DFT results

DFT (r2SCAN) predicts that SrPtGa2 intermetallic (Cmcm) has a C11 of 102 GPa, a C12 of 72.1 GPa, a C13 of 44.8 GPa, a C22 of 133 GPa, a C23 of 57.4 GPa and a C33 of 119 GPa.
DFT (r2SCAN) gives Cu2MoO5 (copper molybdenum oxide) (C2/m) a C11 of 108 GPa, a C12 of 46.1 GPa, a C13 of 68.5 GPa, a C22 of 99.8 GPa, a C23 of 49.3 GPa and a C33 of 165 GPa.
DFT (r2SCAN) predicts that Y6Rh2C (yttrium rhodium carbide) (P2_1/c) has a C44 of 32.0 GPa, a C55 of 21.5 GPa, a C66 of 33.8 GPa, a C15 of -1.1 GPa, a C25 of -0.1 GPa and a C35 of -4.3 GPa.
DFT (r2SCAN) gives Rh2ZnIn intermetallic (P4/mmm) a C11 of 262 GPa, a C12 of 142 GPa, a C13 of 144 GPa, a C33 of 273 GPa, a C44 of 98.8 GPa and a C66 of 102 GPa.